First-principles data

With DFT-HSE06, we obtain for ordered In0.2Ga0.8P0.6Sb0.4 in Imm2 ([001] axis strained by +1.6%, remaining dimensions unchanged) a mean NN distance of 2.484 Å, a shortest In nearest-neighbour distance of 2.564 Å and a distance from In to its farthest first-shell neighbor of 2.761 Å.
With DFT-HSE06, we obtain for ZrO2 (zirconia) in P42/nmc (+2.25% [001]/[110] shear strain) a mean NN distance of 2.070 Å, a shortest Zr nearest-neighbour distance of 2.070 Å and a distance from Zr to its farthest first-shell neighbor of 2.075 Å.